Computed values

the gas-phase ligand exchange Rh(CH2CHCHCH2)Cp + AlCl3 → Rh(CH2CHCHCH2)Cl + AlCpCl2 / ωB97M-V//ωB97X-D3(BJ) / Eckart tunneling factor at the highest transition state (100 °C): 1 / Eckart tunneling factor at the highest transition state (200 °C): 1 / Eckart tunneling factor at the highest transition state (300 °C): 1 / Eckart tunneling factor at the highest transition state (400 °C): 1
homogeneous gas reaction in which PtCl2(CO) oxidatively adds SiH2Cl2 to afford Pt(SiH2Cl)Cl3(CO) / ωB97M-V//ωB97X-D3(BJ) / Eckart tunneling factor at the highest transition state (100 °C): 1 / Eckart tunneling factor at the highest transition state (200 °C): 1 / Eckart tunneling factor at the highest transition state (300 °C): 1 / Eckart tunneling factor at the highest transition state (400 °C): 1
homogeneous gas reaction in which PtCl2(CO) oxidatively adds CH3CH2I to afford Pt(C2H5)Cl2I(CO) / ωB97M-V//ωB97X-D3(BJ) / Eckart tunneling factor at the highest transition state (100 °C): 1 / Eckart tunneling factor at the highest transition state (200 °C): 1 / Eckart tunneling factor at the highest transition state (300 °C): 1 / Eckart tunneling factor at the highest transition state (400 °C): 1
the gas-phase reaction HfI4 + C6H5OH → Hf(OC6H5)I3 + HI, second reactant: a molecular model of a phenolic hydroxyl; surface modeled: an oxidised carbon mask, or a resist / ωB97M-V//ωB97X-D3(BJ) / Eckart tunneling factor at the highest transition state (100 °C): 1.4 / Eckart tunneling factor at the highest transition state (200 °C): 1.2 / Eckart tunneling factor at the highest transition state (300 °C): 1.2 / Eckart tunneling factor at the highest transition state (400 °C): 1.1
Al(CH3)2Cl + SiHCl3 → Al(SiCl3)(CH3)Cl + CH4 (silylation, gas phase) / ωB97M-V//ωB97X-D3(BJ) / Eckart tunneling factor at the highest transition state (100 °C): 4.4 / Eckart tunneling factor at the highest transition state (200 °C): 2.3 / Eckart tunneling factor at the highest transition state (300 °C): 1.7 / Eckart tunneling factor at the highest transition state (400 °C): 1.5
gas-phase ligand exchange Rh(acac)3 + BH3 → RhH(acac)2 + BH2OC(CH3)(CHC(CH3)(O)), acac: acetylacetonate / ωB97M-V//ωB97X-D3(BJ) / Eckart tunneling factor at the highest transition state (100 °C): 1 / Eckart tunneling factor at the highest transition state (200 °C): 1 / Eckart tunneling factor at the highest transition state (300 °C): 1 / Eckart tunneling factor at the highest transition state (400 °C): 1
gas-phase reaction RuCp2 + C6H5OH → Ru(OC6H5)Cp + CpH, second reactant: a molecular model of a phenolic hydroxyl; surface modeled: an oxidised carbon mask, or a resist / ωB97M-V//ωB97X-D3(BJ) / Eckart tunneling factor at the highest transition state (100 °C): 1 / Eckart tunneling factor at the highest transition state (200 °C): 1 / Eckart tunneling factor at the highest transition state (300 °C): 1 / Eckart tunneling factor at the highest transition state (400 °C): 1
gas-phase abstraction Ni(acac)2 + H → Ni(CH3C(O)CHC(CH2)O)(acac) + H2, acac: acetylacetonate / ωB97M-V//ωB97X-D3(BJ) / Eckart tunneling factor at the highest transition state (100 °C): 4.7 / Eckart tunneling factor at the highest transition state (200 °C): 2.6 / Eckart tunneling factor at the highest transition state (300 °C): 1.9 / Eckart tunneling factor at the highest transition state (400 °C): 1.6
the gas-phase ligand exchange Rh(hfac)(CO)2 + AlH3 → RhH(CO)2 + AlH2(hfac), hfac: hexafluoroacetylacetonate / ωB97M-V//ωB97X-D3(BJ) / Eckart tunneling factor at the highest transition state (100 °C): 1 / Eckart tunneling factor at the highest transition state (200 °C): 1 / Eckart tunneling factor at the highest transition state (300 °C): 1 / Eckart tunneling factor at the highest transition state (400 °C): 1
gas-phase reaction MoCl5 + Si(CH3)(OSiH3)3 → Mo(CH3)Cl4 + SiCl(OSiH3)3, second reactant: a molecular model of a methyl; surface modeled: a low-k organosilicate / ωB97M-V//ωB97X-D3(BJ) / Eckart tunneling factor at the highest transition state (100 °C): 1 / Eckart tunneling factor at the highest transition state (200 °C): 1 / Eckart tunneling factor at the highest transition state (300 °C): 1 / Eckart tunneling factor at the highest transition state (400 °C): 1
gas-phase reaction Hf(MeCp)2(CH3)2 + cyclo[NHSiH2NHSiH2] → Hf(cyclo[NSiH2NHSiH2])(MeCp)(CH3)2 + MeCpH, second reactant: a molecular model of a silazane ring of two Si; surface modeled: silicon nitride; MeCpH: 1-methylcyclopentadiene / ωB97M-V//ωB97X-D3(BJ) / Eckart tunneling factor at the highest transition state (100 °C): 3.3 / Eckart tunneling factor at the highest transition state (200 °C): 2 / Eckart tunneling factor at the highest transition state (300 °C): 1.6 / Eckart tunneling factor at the highest transition state (400 °C): 1.4
vapor-phase conversion of Ga(CH3)3 to Ga(N(CH3)2)(CH3)2 by ligand exchange with SiH3N(CH3)2 (byproduct SiH3CH3) / ωB97M-V//ωB97X-D3(BJ) / Eckart tunneling factor at the highest transition state (100 °C): 1.1 / Eckart tunneling factor at the highest transition state (200 °C): 1 / Eckart tunneling factor at the highest transition state (300 °C): 1 / Eckart tunneling factor at the highest transition state (400 °C): 1
gas-phase reaction of WF6 with HN(CH3)2 to form W(N(CH3)2)F5 by proton transfer and HF elimination / ωB97M-V//ωB97X-D3(BJ) / Eckart tunneling factor at the highest transition state (100 °C): 1 / Eckart tunneling factor at the highest transition state (200 °C): 1 / Eckart tunneling factor at the highest transition state (300 °C): 1 / Eckart tunneling factor at the highest transition state (400 °C): 1
gas-phase protolysis Ir(MeCp)(chd) + CH3OH → Ir(CH3O)(chd) + MeCpH, MeCpH: 1-methylcyclopentadiene, chd: 1,3-cyclohexadiene / ωB97M-V//ωB97X-D3(BJ) / Eckart tunneling factor at the highest transition state (100 °C): 1 / Eckart tunneling factor at the highest transition state (200 °C): 1 / Eckart tunneling factor at the highest transition state (300 °C): 1 / Eckart tunneling factor at the highest transition state (400 °C): 1
the gas-phase ligand exchange Ru(CH3)Cp(CO)2 + Si2H6 → RuHCp(CO)2 + CH3SiH2SiH3 / ωB97M-V//ωB97X-D3(BJ) / Eckart tunneling factor at the highest transition state (100 °C): 1 / Eckart tunneling factor at the highest transition state (200 °C): 1 / Eckart tunneling factor at the highest transition state (300 °C): 1 / Eckart tunneling factor at the highest transition state (400 °C): 1
gas-phase reaction of RhCl(CO)2 with (CH3)2NNH2 to form Rh(CH3N(CH3)NH)(CO)2 by proton transfer and HCl elimination / ωB97M-V//ωB97X-D3(BJ) / Eckart tunneling factor at the highest transition state (100 °C): 1 / Eckart tunneling factor at the highest transition state (200 °C): 1 / Eckart tunneling factor at the highest transition state (300 °C): 1 / Eckart tunneling factor at the highest transition state (400 °C): 1
the gas-phase abstraction RhH(CO)4 + H → Rh(CO)4 + H2 / ωB97M-V//ωB97X-D3(BJ) / Eckart tunneling factor at the highest transition state (100 °C): 1.1 / Eckart tunneling factor at the highest transition state (200 °C): 1.1 / Eckart tunneling factor at the highest transition state (300 °C): 1 / Eckart tunneling factor at the highest transition state (400 °C): 1
gas-phase reaction H2O + Si(OCH3)(OSiH3)3 → Si(OH)(OSiH3)3 + CH3OH, second reactant: a molecular model of a methoxy group; surface modeled: silica / ωB97M-V//ωB97X-D3(BJ) / Eckart tunneling factor at the highest transition state (100 °C): 1 / Eckart tunneling factor at the highest transition state (200 °C): 1 / Eckart tunneling factor at the highest transition state (300 °C): 1 / Eckart tunneling factor at the highest transition state (400 °C): 1
bimolecular gas-phase exchange SiH2Cl2 + AlI3 → SiHCl2I + AlHI2 / ωB97M-V//ωB97X-D3(BJ) / Eckart tunneling factor at the highest transition state (100 °C): 1 / Eckart tunneling factor at the highest transition state (200 °C): 1 / Eckart tunneling factor at the highest transition state (300 °C): 1 / Eckart tunneling factor at the highest transition state (400 °C): 1
gas-phase reaction MoOF4 + SiF(OSiH3)3 → Mo(OSi(OSiH3)3)F5, second reactant: a molecular model of a fluoride; surface modeled: silica / ωB97M-V//ωB97X-D3(BJ) (ωB97X-V for some structures) / Eckart tunneling factor at the highest transition state (100 °C): 1 / Eckart tunneling factor at the highest transition state (200 °C): 1 / Eckart tunneling factor at the highest transition state (300 °C): 1 / Eckart tunneling factor at the highest transition state (400 °C): 1
the gas-phase oxygen transfer RhCl(CO)2 + N2O → RhOCl(CO)2 + N2 / ωB97M-V//ωB97X-D3(BJ) / Eckart tunneling factor at the highest transition state (100 °C, singlet path): 2.5 / Eckart tunneling factor at the highest transition state (200 °C, singlet path): 1.7 / Eckart tunneling factor at the highest transition state (300 °C, singlet path): 1.4 / Eckart tunneling factor at the highest transition state (400 °C, singlet path): 1.3
homogeneous gas reaction in which CuI oxidatively adds H2 to afford CuH2I / ωB97M-V//ωB97X-D3(BJ) / Eckart tunneling factor at the highest transition state (100 °C, triplet path): 3.3 / Eckart tunneling factor at the highest transition state (200 °C, triplet path): 2 / Eckart tunneling factor at the highest transition state (300 °C, triplet path): 1.6 / Eckart tunneling factor at the highest transition state (400 °C, triplet path): 1.4
gas-phase ligand exchange Ru(EtCp)2 + Al(CH3)3 → Ru(EtCp)(CH3) + Al(EtCp)(CH3)2 / ωB97M-V//ωB97X-D3(BJ) / Eckart tunneling factor at the highest transition state (100 °C): 1 / Eckart tunneling factor at the highest transition state (200 °C): 1 / Eckart tunneling factor at the highest transition state (300 °C): 1 / Eckart tunneling factor at the highest transition state (400 °C): 1
gas-phase reaction HfCpCl3 + cyclo[OSiH2OSiH2] → Hf(OSiH2OSiH2Cl)CpCl2, second reactant: a molecular model of a siloxane ring of two Si; surface modeled: silica / ωB97M-V//ωB97X-D3(BJ) / Eckart tunneling factor at the highest transition state (100 °C): 1 / Eckart tunneling factor at the highest transition state (200 °C): 1 / Eckart tunneling factor at the highest transition state (300 °C): 1 / Eckart tunneling factor at the highest transition state (400 °C): 1
SiBr4 + Si2H6 → SiH3SiBr3 + SiH3Br (silylation, gas phase) / ωB97M-V//ωB97X-D3(BJ) / Eckart tunneling factor at the highest transition state (100 °C): 1 / Eckart tunneling factor at the highest transition state (200 °C): 1 / Eckart tunneling factor at the highest transition state (300 °C): 1 / Eckart tunneling factor at the highest transition state (400 °C): 1
gas-phase oxygen atom transfer (OAT) reaction of RhCl(CO) with N2O forming RhOCl(CO) and N2 / ωB97M-V//ωB97X-D3(BJ) / Eckart tunneling factor at the highest transition state (100 °C): 1.2 / Eckart tunneling factor at the highest transition state (200 °C): 1.1 / Eckart tunneling factor at the highest transition state (300 °C): 1.1 / Eckart tunneling factor at the highest transition state (400 °C): 1.1
the gas-phase protolysis Si(CH3)3(N(CH3)2) + N2H4 → Si(CH3)2(N(CH3)2)(NHNH2) + CH4 / ωB97M-V//ωB97X-D3(BJ) / Eckart tunneling factor at the highest transition state (100 °C): 2.2 / Eckart tunneling factor at the highest transition state (200 °C): 1.6 / Eckart tunneling factor at the highest transition state (300 °C): 1.4 / Eckart tunneling factor at the highest transition state (400 °C): 1.2
the gas-phase oxidative addition PtCl2(CO)2 + CH3OH → PtH(CH3O)Cl2(CO)2 / ωB97M-V//ωB97X-D3(BJ) / Eckart tunneling factor at the highest transition state (100 °C): 4.1 / Eckart tunneling factor at the highest transition state (200 °C): 2.2 / Eckart tunneling factor at the highest transition state (300 °C): 1.7 / Eckart tunneling factor at the highest transition state (400 °C): 1.5
gas-phase reaction BBr3 + HCOOH → BBr2OCHO + HBr / ωB97M-V//ωB97X-D3(BJ) / Eckart tunneling factor at the highest transition state (100 °C): 1 / Eckart tunneling factor at the highest transition state (200 °C): 1 / Eckart tunneling factor at the highest transition state (300 °C): 1 / Eckart tunneling factor at the highest transition state (400 °C): 1
the gas-phase ligand exchange WOCl4 + SiH(CH3)3 → WH(O)Cl3 + SiCl(CH3)3 / ωB97M-V//ωB97X-D3(BJ) / Eckart tunneling factor at the highest transition state (100 °C): 1 / Eckart tunneling factor at the highest transition state (200 °C): 1 / Eckart tunneling factor at the highest transition state (300 °C): 1 / Eckart tunneling factor at the highest transition state (400 °C): 1
gas-phase reaction CH3CH2SH + Si(OCH3)(OSiH3)3 → Si(OH)(OSiH3)3 + CH3CH2SCH3, second reactant: a molecular model of a methoxy group; surface modeled: silica / ωB97M-V//ωB97X-D3(BJ) / Eckart tunneling factor at the highest transition state (100 °C): 1.4 / Eckart tunneling factor at the highest transition state (200 °C): 1.2 / Eckart tunneling factor at the highest transition state (300 °C): 1.2 / Eckart tunneling factor at the highest transition state (400 °C): 1.1
homogeneous gas reaction RuO4 + H2 → RuH(O)3(OH) (addition route) / ωB97M-V//ωB97X-D3(BJ) / Eckart tunneling factor at the highest transition state (100 °C): 1700 / Eckart tunneling factor at the highest transition state (200 °C): 18 / Eckart tunneling factor at the highest transition state (300 °C): 5 / Eckart tunneling factor at the highest transition state (400 °C): 2.9